First-principles data

When KMnF2Cl2 [P4/mmm] is calculated with r2SCAN meta-GGA, the E<sub>form</sub> is -2.33 eV/atom. When monoclinic Hf<sub>5</sub>TiC<sub>2</sub>N<sub>4</sub> [C2/m] is calculated with GGA-PBEsol, the volume is 11.3 Å³ per atom.